First-principles data

formula & space group & system & method & remark & result \\
\hline
CaO6RuSr2 & Fm-3m, No. 225 & - & r2SCAN+D3(BJ) & not the ground state & N(E) within ~0.4 eV of EF 0.305 states/eV per atom; spin polarization near EF 95.71 %; max. atomic spin moment ms 1.211 μ_B \\
P2Rh2Sr & I4/mmm, No. 139 & As substituting for P (As_P), site fraction 1/10 & v2-sregTM & - & N(E) within ~0.4 eV of EF 0.652 states/eV per atom \\
NiPt3Si4Zr2 & P-4m2, No. 115 & neutral Ni vacancy (V_Ni), supercell of 40 atoms & GGA-PBEsol & doubtful: the average over energy may be far from the value at the Fermi level itself, and can even change the other way & N(E) within ~0.4 eV of EF 0.367 states/eV per atom \\
RuO2 & P42/mnm & - & r²SCAN & - & N(E) within ~0.4 eV of EF 0.602 states/eV per atom; Voigt–Reuss–Hill shear modulus 105.8 GPa; modulus of elasticity (Hill average) 282.5 GPa; c11 325.3 GPa; c12 271.2 GPa; c13 208.9 GPa \\
As3Sr5 & P6_3/mcm, No. 193 & - & DFT-LDA & - & N(E) within ~0.4 eV of EF 0.235 states/eV per atom \\
Al3Co3TiW & P-4m2, No. 115 & Hf substituting for W (Hf_W), site fraction 1/4 & MS0 & - & N(E) within ~0.4 eV of EF 0.500 states/eV per atom; spin polarization near EF -3.56 %; total magnetic moment per cell 24.16 μ_B; max. atomic spin moment ms 1.826 μ_B \\
IrLiO6Pb2 & R3, No. 146 & In substituting for Pb (In_Pb) (site 2 of 2), site fraction 1/8 & vdW-DF3-opt1 & - & N(E) within ~0.4 eV of EF 0.388 states/eV per atom \\
Ag9Au2Pt16 & Cm, No. 8 & middle pair & GGA-PBEsol & - & N(E) within ~0.4 eV of EF 0.939 states/eV per atom; pair interaction energy (negative = attractive) 0.008 eV \\
ordered In0.75Ga0.25Bi & P-43m, No. 215 & Si substituting for Ga (Si_Ga), site fraction 1/4 & DFT-LDA & - & N(E) within ~0.4 eV of EF 0.471 states/eV per atom \\
In4MnS8Sn & R3m, No. 160 & - & GGA-PBEsol & not the ground state & N(E) within ~0.4 eV of EF 0.316 states/eV per atom; spin polarization near EF -53.16 %; max. atomic spin moment ms 1.492 μ_B \\
Hf4IrAuSi4 & P4/m & - & r²SCAN & - & N(E) within ~0.4 eV of EF 0.375 states/eV per atom; mixing energy relative to Hf2IrSi2 and Hf2AuSi2 in the P4/mbm structure 15.46 meV per atom \\
L10 CoPt & - & Sn substituting for Pt (Sn_Pt), site fraction 1/16 & r²SCAN & - & N(E) within ~0.4 eV of EF 0.782 states/eV per atom; spin polarization near EF -64.63 %; total magnetic moment per cell 37.99 μ_B; max. atomic spin moment ms 2.175 μ_B \\
HfN3Sc2 & P-3m1, No. 164 & - & HSEsol & - & N(E) within ~0.4 eV of EF 0.142 states/eV per atom \\
Zr12In2BiSb & Fm-3 & - & optB88-vdW & - & N(E) within ~0.4 eV of EF 1.233 states/eV per atom \\
CaLaNi4In2 & Pmm2 & neutral La vacancy, 32-atom cell & r2SCAN+rVV10 & - & N(E) within ~0.4 eV of EF 0.756 states/eV per atom \\
Pd6S & P-31c, No. 163 & Pt substituting for Pd (Pt_Pd), site fraction 1/36 & HISS & - & N(E) within ~0.4 eV of EF 0.318 states/eV per atom \\